Calculations on hcp copper (+3% (11-20) biaxial strain, out-of-plane dimension fixed) with GFN1-xTB (tight binding) (remark: without LO-TO splitting) yield a top optical phonon of 114 cm⁻¹.

Calculations on AlGaSe2Te in R3m with PBE+D3 yield a density of states at the Fermi level of 0.265 states/eV per atom.

With PBEsol, we obtain for tungstic oxide in Pm-3m (-3% [001] uniaxial strain) a lowest optical phonon at the zone centre (negative if imaginary) of -308.3 cm⁻¹.

Calculations on Al2AgCu in P-6m2 with EAM (force field) (remark: doubtful: it relaxed to a cell whose proportions differ from the given one's by over 8%; without LO-TO splitting) yield a top optical phonon of 276 cm⁻¹.

Calculations on Cd2AsCl in R3m (+2.4% biaxial strain parallel to (0001)) with WC yield a volume of 28.4 Å³ per atom.

Calculations on Mg2CdZn2Te5 in Imm2 (+1.5% biaxial strain in the (010) plane) with PBEsol yield a volume of 31.8 Å³ per atom.

Calculations on a sheet of HfSnSe2Te2 (on the lattice of HfTiSe2Te2) with PBE yield a calculated band gap of 0.00 eV.

With MACE-MPA-0 (machine-learned potential), we obtain for CoAg in R-3m an energy of formation of 0.44 eV per atom.

Calculations on cubic barium titanium oxide in Pm-3m (+2% biaxial strain parallel to (001)) with PBEsol+U yield an energy relative to the unstrained cell of 10.05 meV/atom and a mean in-plane stress, positive in tension of 6.269 GPa.

Calculations on YPb3 in Pm-3m (cell parameters taken from CaPb3) with PBEsol yield a calculated band gap of 0.00 eV. When unstrained YPb3 (L1_2, Pm-3m) is measured, the band gap is 0 eV (a metal, no gap).

With LDA, we obtain for CaCdPb in P-62m an energy of formation of -0.48 eV per atom.

Calculations on InGaN2 in P-4m2 (+3% uniaxial strain along [001]) with PBEsol (remark: without LO-TO splitting) yield a top optical phonon of 613 cm⁻¹.